First-principles data

compound; space group; case; method; remark; result
CoAuIn3; P3m1, no. 156; -; HISS; -; density of states within about 0.2 eV of the Fermi level 0.227 states/eV per atom
Sc5GeS4; I4/m, no. 87; -; r2SCAN-L; -; density of states within about 0.2 eV of the Fermi level 0.465 states/eV per atom
La4As2TeS; Imma; (110) surface, 9.2 Å film; GGA-PBEsol; doubtful; density of states within about 0.2 eV of the Fermi level 0.357 states/eV per atom
RhPd3; I4/mmm, no. 139; -; r²SCAN; -; "density of states within about 0.2 eV of the Fermi level 1.015 states/eV per atom; mean Fermi velocity 3.760 10⁵ m/s; spin polarisation near the Fermi level -24.78 %; largest spin moment on one atom 1.263 μB"
Ti4CuZn; -; (110) film, about 10 Å thick; GGA-PBEsol; -; density of states within about 0.2 eV of the Fermi level 1.322 states/eV per atom
La6AuAg2; P-3m1, no. 164; (10-10)-oriented surface, film 9.4 angstroms in thickness; GGA-PBEsol; -; density of states within about 0.2 eV of the Fermi level 1.391 states/eV per atom
NiTeS; P3m1, no. 156; 2D form, 2L; HSE06+D3(BJ); -; density of states within about 0.2 eV of the Fermi level 0.265 states/eV per atom
MoGeSi; P4/nmm, no. 129; -; LDA; -; density of states within about 0.2 eV of the Fermi level 0.133 states/eV per atom
Sc4PtNi3; R-3m; (11-20) surface, 8.9 Å film; r2SCAN+rVV10; doubtful; density of states within about 0.2 eV of the Fermi level 0.530 states/eV per atom
LuAlSi; Cmcm, no. 63; (110)-oriented surface, film 14.7 angstroms in thickness; GGA-PBEsol; -; density of states within about 0.2 eV of the Fermi level 0.420 states/eV per atom
Ir5Rh4; Immm, no. 71; (001)-oriented surface, film 17.1 angstroms in thickness; HSE; -; density of states within about 0.2 eV of the Fermi level 0.840 states/eV per atom
V (vanadium); Im-3m, no. 229; (111)-oriented surface, film 16.2 angstroms in thickness; GGA-PBEsol; -; density of states within about 0.2 eV of the Fermi level 1.638 states/eV per atom